[MACE-MPA-0 (machine-learned potential)] SnZnSb2 [#122], at 1 GPa: wavenumber of the lowest-lying optical phonon at the Brillouin zone centre (negative if imaginary) = 40.21 cm^-1
[MACE-MPA-0 (machine-learned potential)] In2NiCuAg4 [#25]: wavenumber of the lowest-lying optical phonon at the Brillouin zone centre (negative if imaginary) = 48.74 cm^-1
[PET-OMat-S (machine-learned potential)] InAg2Au [#156]: wavenumber of the lowest-lying optical phonon at the Brillouin zone centre (negative if imaginary) = 47.73 cm^-1
[PBEsol] Mg2GeSiO6 [R3]: wavenumber of the lowest-lying optical phonon at the Brillouin zone centre (negative if imaginary) = 240.1 cm^-1, orientationally averaged electronic relative permittivity εr,∞ = 3.450, polarization-averaged long-wavelength refractive index = 1.857, double refraction (ne − no) = -0.075